First-principles data

When the etch step (*CH2)SiF2(CH3) + HF(g) + NH3(g) → *CH3 + NH3(g) + SiF3(CH3)(g) (HF breaking the last Si-C back bond, with NH3 as the proton's relay) on (101)-oriented α-cristobalite SiO₂ with 4.9 single surface silanol groups per square nanometer (1.63 nm² slab model) is calculated with HSE06-D3(BJ)//r2SCAN+rVV10 with a ωB97M-V cluster correction (remark: not checked against measurements; a lower adsorbed state, with the proton already passed, may exist), the total binding energy of the two coadsorbed reactants relative to the free molecules and surface (negative if bound) is -1.35 eV.
We ran HSE06-D3(BJ)//r2SCAN+rVV10 on the etch step (*Si)2(*SiH)SiH + HF(g) + HF(g) → (*Si)2(*SiH)SiF + HF(g) + H2(g) (HF replacing H, with a second HF as the proton's relay) on Si(100)(2×1)-H, one H atop each dimer atom (A = 1.18 nm² per surface cell) (remark: not checked against measurements) and found that its total binding energy of the two co-adsorbed molecules before reaction (negative if bound) is -0.47 eV, its ΔE (separated reactants → separated products) is -0.85 eV, its ΔE from separated reactants to adsorbed products, prior to desorption is -1.23 eV and its E_des,total (both gaseous products) is 0.38 eV.
When the etch step (*N)SiF3 + HF(g) + H2O(g) → *NH + H2O(g) + SiF4(g) (HF breaking the last Si-N back bond, with H2O as the proton's relay; once the site has reacted with 2 HF) on β-phase Si₃N₄ (0001) surface functionalized with OH at 6.0 groups/nm² and NH at 6.0 groups/nm² (1.50 nm² slab model) is calculated with r2SCAN+rVV10 (remark: not checked against measurements; the surface is metastable, as it has a lower form), the total binding energy of the two coadsorbed reactants relative to the free molecules and surface (negative if bound) is -1.33 eV, the ΔE_rxn with reactants and products at infinite separation is -0.84 eV, the reaction energy before product desorption (relative to isolated reactants) is -1.79 eV and the E(both gaseous products desorbed) − E(both adsorbed) is 0.95 eV.
We ran HSE06-D3(BJ)//r2SCAN+rVV10 on the etch step (*C)3SiF + HF(g) + H2O(g) → (*C)2SiF2 + *CH + H2O(g) (HF breaking the Si-C back bond, with H2O as the proton's relay) on (0001) face of 4H-SiC with one hydrogen atom bonded to every surface silicon atom (0.98 nm² slab model) (remark: not checked against measurements; on the hexagonally stacked one of this polytype's two terraces) and found that its total binding energy of the two coadsorbed reactants relative to the free molecules and surface (negative if bound) is -0.74 eV, its ΔE_rxn with reactants and products at infinite separation is 0.93 eV, its reaction energy before product desorption (relative to isolated reactants) is 0.76 eV and its desorption energy of the gas-phase product is 0.17 eV.
We ran rev-vdW-DF2//r2SCAN+rVV10 on the etch step (*Ge)2(*SiH)GeF + HF(g) + H2O(g) → (*Ge)2GeF2 + *SiH2 + H2O(g) (HF breaking the Ge-Si dimer bond, with H2O as the proton's relay) on Si0.5Ge0.5(100)-(2×1), with one H on each dimer atom (1.22 nm² cell) (remark: not checked against measurements; one random arrangement of the alloy) and found that its total binding energy of the two co-adsorbed molecules before reaction (negative if bound) is -0.91 eV, its ΔE (separated reactants → separated products) is -0.69 eV, its ΔE from separated reactants to adsorbed products, prior to desorption is -0.96 eV and its E_des of the gaseous product is 0.27 eV.
When the etch step *In + *OH + HF(g) + H2O(g) → *In-F + H2O(g) + H2O(g) (HF turning OH into H2O, with H2O as the proton's relay, with its F going to In) on amorphous InGaZnO4 with 6.9 OH per nm² (1.16 nm² cell) is calculated with r2SCAN+rVV10 (remark: not checked against measurements; one patch of a glass that a learned potential made; the surface is metastable, as it has a lower form), the total binding energy of the two co-adsorbed molecules before reaction (negative if bound) is -1.74 eV, the ΔE (separated reactants → separated products) is -0.44 eV, the ΔE from separated reactants to adsorbed products, prior to desorption is -1.77 eV and the E_des,total (both gaseous products) is 1.33 eV.
When the etch step *AlCl + *OH + HF(g) + HF(g) → *AlCl-F + HF(g) + H2O(g) (HF turning OH into H2O, with a second HF as the proton's relay) on chlorinated (0001) surface of α-Al₂O₃ bearing 5.1 terminal chlorine atoms and 5.1 bridging OH groups per square nanometer (1.37 nm² slab model) is calculated with r2SCAN+rVV10 (remark: not checked against measurements), the total binding energy of the two coadsorbed reactants relative to the free molecules and surface (negative if bound) is -1.02 eV and the ΔE_rxn with reactants and products at infinite separation is -0.11 eV.
We ran HSE06-D3(BJ)//r2SCAN+rVV10 on the etch step (*Ge)2(*GeH)GeH + HF(g) + H2O(g) → (*Ge)(*GeH)GeHF + *GeH + H2O(g) (HF breaking the Ge-Ge back bond, with H2O as the proton's relay) on dimerized Ge(100)-(2×1) with one terminal Ge-H bond per dimer atom (1.28 nm² slab model) (remark: not checked against measurements) and found that its total binding energy of the two coadsorbed reactants relative to the free molecules and surface (negative if bound) is -0.72 eV, its ΔE_rxn with reactants and products at infinite separation is 0.53 eV, its reaction energy before product desorption (relative to isolated reactants) is 0.11 eV and its desorption energy of the gas-phase product is 0.42 eV.